DFT results

r2SCAN+rVV10 with HSE06 band edges gives Cu(110)/MgV₂O₆(101̄), coincidence cell 4 (remark: this method failed a lab check: a barrier's change between two metals on one substrate) an electron barrier of 0.503 eV and a hole barrier of 3.48 eV. r2SCAN+rVV10 with HSE06 band edges predicts that P42/mnm MoO2(100) on R-3m B6As(10-11) (remark: this method failed a lab check: a barrier's change between two metals on one substrate) has an electron barrier of 2.06 eV and a hole barrier of 1.33 eV.